Crystal, Symmetry, System, experimental value, Method, Computed widest gap in the density of states around EF [eV], Computed energy gap between occupied and unoccupied states [eV]
Zn2SSe, "P-4m2, No. 115", "neutral selenium vacancy, 32-atom supercell", -, HSE06@PBE, 2.653, 2.653
W3MoSe6Te2, "Pmm2, No. 25", -, -, B3LYP, 1.750, 1.750
HfTiO4, "Cm, No. 8", -, "HfTiO4 (orthorhombic, Pbcn): optical gap 3.42 eV (film, as deposited, indirect allowed transition, XPS Hf:Ti 0.48:0.52, optical absorption)", PBE0, 5.377, 5.377
Sn2GeSiO8, "Cmm2, No. 35", "neutral oxygen vacancy (site 3 of 4), 24-atom supercell", -, HSE06@PBE, 3.095, 3.095